Si-Si bond cleavage in Si(OH)2F-SiH3 (a cluster model of silicon) by HF in aqueous solution, 3 further explicit waters, etchant at 1 mol/L, associative path by DLPNO-CCSD(T)/CBS//B3LYP-D4 plus ωB97M-V/SMD solvation (remark: this method missed its lab check; the change with temperature is unreliable) -> log10(k_Eyring/s⁻¹) per bond at 80 °C with 1 mol/L etchant -2.3
zinc-blende ZnS, O_i defect, in the lowest form on its migration path by DFT (PBEsol) (remark: not checked against measurements) -> P_min (q = 0), lowest principal value of the elastic dipole tensor P_ij (P > 0 for expansion) 2.8 eV, intermediate eigenvalue of the elastic dipole tensor in charge state 0 (positive for lattice expansion) 3.2 eV, P_1 in the 0 charge state (elastic dipole principal values ordered P_1 ≥ P_2 ≥ P_3, positive for dilatation of the crystal) 10.8 eV
bare ruthenium(0001), reaction Ru(tmm)(CO)3 → Ru(tmm)(CO)2* + CO* (Ru(tmm)(CO)3 = tricarbonyl(trimethylenemethane)ruthenium) at a full inhibitor layer of HCOOH (bound by HCOOH → CHO2* + ½ H2; 7.6 per nm²), 1.57 nm² cell, gas at 10 Pa by transition-state theory on optB88-vdW//r²SCAN+rVV10 (remark: not checked against measurements; the inhibitors move aside, over an unknown barrier; with estimated vibrations) -> Arrhenius parameter E_a for the rate constant from the adsorbed state at 250 °C 2.18 eV, lg(k/s⁻¹) for the reaction starting from the adsorbed state, 250 °C -8.6, decadic logarithm of the reverse reaction rate constant, k in s⁻¹, at 250 °C -1.6, log10 of the reaction probability per impingement at T = 250 °C -20.6
monolayer MoS2 with O_S substitutions at a density of 0.7 nm⁻², reaction S(surface) + 1/2 O2(g) → O(surface) + 1/2 S2(g), 1.40 nm² cell by HSE06//r²SCAN+rVV10 (remark: not checked against measurements) -> average reaction energy from zero to this coverage -0.28 eV
EtOH adsorbed on hydroxylated monoclinic HfO2(-111), with 2.3 terminal OH, 2.3 bridging OH and 2.3 H2O per nm², coverage 0.76 per nm², intact by r²SCAN+rVV10 (remark: not checked against measurements) -> binding energy to the surface (negative if bound) -1.26 eV
two-atom system of uncharged B and In in free space, lowest electronic state found, spin-unrestricted by scalar-relativistic MP2 (remark: unlike r2SCAN's) -> net number of unpaired spins at a separation of 0.35 Å 0.00
non-crystalline In-Zn oxide of metal composition In:Zn = 1:5, Zn atom (bonded to 4 O; to 5 O without the defect; 2.62 Å from the defect) at interstitial H (charge -1; as H on metal; nearest metals Zn at 1.7 Å, Zn at 1.9 Å, In at 2.5 Å, Zn at 2.6 Å and Zn at 2.7 Å) by DFT (r2SCAN) (remark: not checked against measurements; a learned potential made the glass; usually not the lowest form at this charge; without the cell's charged background, about 0.2 eV higher per unit of positive charge; with the core hole its sign may differ) -> ΔE_B(Zn 1s, initial state) with respect to the pristine-film Zn average 0.11 eV, initial-state Zn 1s core-level shift (CLS) from the same atom's binding energy in the pristine structure 0.32 eV
a-In–Ga–Zn–O with cation ratio In:Ga:Zn = 1:3:6, O atom (bonded to 1 Ga and 2 Zn at 1.83 to 1.92 Å), defect-free, quenched sample 4 by r²SCAN with semicore states (remark: such values missed their lab check; a learned potential made the glass) -> C_Q (e²qQ/h) of ¹⁷O -4.48 MHz